Simulation summary

| Compound | Space group | Theory | Result |
|---|---|---|---|
| Au2GaGe | R3m, #160 | r²SCAN | ρλ figure of merit along the worst transport axis 9.92 ×10⁻¹⁶ Ω m² |
| La2Rh4Ge3Si | P-4m2, #115 | r²SCAN | ρλ figure of merit along the worst transport axis 38.6 ×10⁻¹⁶ Ω m² |
| Pd5AuAl | P4/mmm, #123 | r²SCAN | ρλ figure of merit along the worst transport axis 15.2 ×10⁻¹⁶ Ω m² |
| La8PtGa2 | C2/m | r²SCAN | ρλ figure of merit along the worst transport axis 43.4 ×10⁻¹⁶ Ω m² |
| Ag5ZnGa2 | Pbam | r²SCAN | ρλ figure of merit along the worst transport axis 10.1 ×10⁻¹⁶ Ω m² |
| Tb2Fe2Si2C | C2/m | r²SCAN | ρλ figure of merit along the worst transport axis 73.1 ×10⁻¹⁶ Ω m² |
| TiRuRhIr | Pmmm, #47 | r²SCAN | ρλ figure of merit along the worst transport axis 6.47 ×10⁻¹⁶ Ω m² |
| FeRuAl2 | P2/m, #10 | r²SCAN | ρλ figure of merit along the worst transport axis 34.3 ×10⁻¹⁶ Ω m² |
| CoSn4 | P3121 | r²SCAN | ρλ figure of merit along the worst transport axis 70.4 ×10⁻¹⁶ Ω m² |
| Ni6Sb | R-3m, #166 | r²SCAN | ρλ figure of merit along the worst transport axis 18.6 ×10⁻¹⁶ Ω m² |
| HfPd8Zn2 | C2/m, #12 | r²SCAN | ρλ figure of merit along the worst transport axis 21.4 ×10⁻¹⁶ Ω m² |
| FePd3Pt2 | Cmmm, #65 | r²SCAN | ρλ figure of merit along the worst transport axis 11.4 ×10⁻¹⁶ Ω m²; spin polarization of the current 29 % |
| Sn6PTe3Se2 | C2/m, #12 | r²SCAN+rVV10 | ρλ figure of merit along the worst transport axis 29.1 ×10⁻¹⁶ Ω m² |
| Y5Mn2C7 | Cmmm, #65 | r²SCAN | ρλ figure of merit along the worst transport axis 177 ×10⁻¹⁶ Ω m² |
| MgMn4Pd5 | Pmmm, #47 | r²SCAN | ρλ figure of merit along the worst transport axis 41.5 ×10⁻¹⁶ Ω m² |
| BaNi2Sb2 | C2/m, #12 | r²SCAN | ρλ figure of merit along the worst transport axis 24.1 ×10⁻¹⁶ Ω m² |
| WC-type HfS | P-6m2, #187 | r²SCAN | ρλ figure of merit along the worst transport axis 215 ×10⁻¹⁶ Ω m² |
| Mn4Al11 | P-1, #2 | r²SCAN | ρλ figure of merit along the worst transport axis 44.0 ×10⁻¹⁶ Ω m²; spin polarization of the current 2 % |
| Mn2NiPt9 | P4/mmm, #123 | r²SCAN | ρλ figure of merit along the worst transport axis 11.6 ×10⁻¹⁶ Ω m²; spin polarization of the current 34 % |
| FePd2Se2 | Ibam | r²SCAN | ρλ figure of merit along the worst transport axis 32.0 ×10⁻¹⁶ Ω m² |
| CaPd5Bi2 | I4/mmm | r²SCAN | ρλ figure of merit along the worst transport axis 20.1 ×10⁻¹⁶ Ω m² |
| Ba2Pd4GaSn3 | P-4m2, #115 | r²SCAN | ρλ figure of merit along the worst transport axis 28.7 ×10⁻¹⁶ Ω m² |
| MnSi4P4 | P1, #1 | r²SCAN | ρλ figure of merit along the worst transport axis 82.8 ×10⁻¹⁶ Ω m²; spin polarization of the current -100 % |
| Sr2CaPt7Si2 | R-3m, #166 | r²SCAN | ρλ figure of merit along the worst transport axis 26.4 ×10⁻¹⁶ Ω m² |